KBC [P63/mmc]; HSE06+BSE; median of the optical transition energies: 3.084 eV
NaAgGa2O4 [R-3m], 1:1 superlattice; B3LYP; median of the optical transition energies: 8.308 eV
Rb2NaScCl6 [Fm-3m]; DFT (PBEsol) (remark: doubtful: two programs disagree under PBEsol); median of the optical transition energies: 9.143 eV
RbCs2OCl [P4/mbm]; hybrid DFT (HSE06); median of the optical transition energies: 11.44 eV
RbKO [F-43m]; LAK; median of the optical transition energies: 6.890 eV
CsInF2Cl2 [P4/mmm]; mBJ; median of the optical transition energies: 13.23 eV
GaBiTe2 [R-3m]; DFT-LDA; median of the optical transition energies: 1.258 eV